RPBE predicts that a Ge dangling bond (backed by three Ge) near the interface of HfO2 on Ge(001) (0.6 Å into the Ge from interface 1, the upper (001) face of Ge against HfO2, total charge 0, reaction: Ge• + HCl → Ge-Cl + H) (remark: one path at one site in one model; the released atom ends up bonded, not free; an end point may not be fully relaxed; the path dips below its start; not checked against measurements) has a reaction energy of 0.18 eV.